According to PBEsol, LaFeC2 in Cc has a crystal density of 6.856 g/cm³, an average distance from each atom to its closest neighbor of 1.860 Å, a length of lattice vector a of 5.428 Å, a lattice constant b of 5.420 Å, a unit cell dimension c of 7.368 Å and a β (conventional cell) of 102.1 degrees.
At the r²SCAN+rVV10 level, YLuBi2O8 in C2 (1 + 1 superlattice) shows a calculated E$_g$ of 1.31 eV.